Simulation summary

r²SCAN gives a thallium substitutional on gallium (TlGa) (next to 2 Ga, 6 Zn and 4 Zr) in orthorhombic Zr2Zn3Ga3 in Pmmm, no. 47 (1/12 substitution) an a-axis lattice constant of 4.026 angstrom, a cell length b of 4.069 angstrom, a unit-cell edge length c of 8.160 angstrom, an average nearest-neighbor distance at the 12-coordinate dopant site of 2.940 angstrom and a volume change per atom of 1.725 %. PBEsol predicts that a nickel substitutional on palladium (NiPd) in monoclinic MgPt5Pd2 in C2/m, no. 12 (1/8 substitution) has a substitutional energy of 0.21 eV. HSE06 gives monoclinic In5GaSb6 in Cm, no. 8 a computed maximum gap around the Fermi energy of 0.299 eV and a computed E_LUMO − E_HOMO of 0.299 eV. rVV10 gives a neutral vacancy on the molybdenum sublattice (VMo) (next to 6 Te) in trigonal TaMoSe2Te2 in P3m1, no. 156 (36-atom supercell) (remark: doubtful) a net spin magnetization integrated over the cell of 0.616 μB and a maximum site-projected spin moment of 0.131 μB. PBEsol gives tetragonal IrPtSi in P4/nmm, no. 129 a near-Fermi-level density of states (DOS, window half-width ≈ 0.4 eV) of 0.507 states/eV per atom. PBEsol gives a rhenium substitutional on germanium (ReGe) in tetragonal germanium disulfide in I-42d, no. 122 (1/10 substitution) a substitutional energy of 1.61 eV. PET-OMat-S+D3(BJ) (machine-learned potential) predicts that Pt substituting for Au (site 1 of 3) in ScAu3O6 in P-1 (1 in 9) has a substitutional energy of -0.41 eV. MACE-MPA-0 (machine-learned potential) gives rhombohedral Co3Cu4 in R3m, no. 160 a bulk modulus K of 153 GPa. PBEsol gives the (11-20) facet of trigonal GaAl2BP4 in P3m1, no. 156 (3.7-Å-thick slab) an ionization potential (IP) of 5.31 eV. r²SCAN predicts that Ag substituting for Ir in Y2IrSi in C2 (1 in 7) has a near-Fermi-level density of states (DOS, window half-width ≈ 0.4 eV) of 0.702 states/eV per atom. r²SCAN+SOC predicts that a neutral vacancy on the magnesium sublattice (VMg) (8-fold site) in tetragonal ordered Mg0.8Zn0.2Rh in P4/mmm, no. 123 (40-atom supercell) has a near-Fermi-level density of states (DOS, window half-width ≈ 0.4 eV) of 0.784 states/eV per atom. HSE06+D3(BJ) predicts that trigonal TiPtTe4 in P-3m1, no. 164 has a near-Fermi-level density of states (DOS, window half-width ≈ 0.4 eV) of 0.315 states/eV per atom.